DFT results

Compound, System, Method, Remark, Result
Cu diffusion in bulk Ru, -, r2SCAN, this method missed its lab check, "relative energy of substitutional Cu, referenced to the most stable Cu state there 0.00 eV; energy of substitutional Cu paired with an Ru-site vacancy, relative to the lowest-energy Cu state there 2.62 eV"
amorphous gallium zinc oxide with an atomic Ga:Zn ratio of 1:2, "O atom (bonded to 1 Ga and 2 Zn; 2.55 Å from the defect) at interstitial H (charge -1; as H on metal; nearest metals Zn at 1.7 Å, Zn at 1.8 Å, Zn at 1.9 Å, Zn at 2.6 Å and Zn at 3.3 Å)", HSE06 on r2SCAN geometries, such values missed their lab check; a learned potential made the glass; usually not the lowest form at this charge, ¹⁷O quadrupole coupling C_Q (eQV_zz/h) 4.76 MHz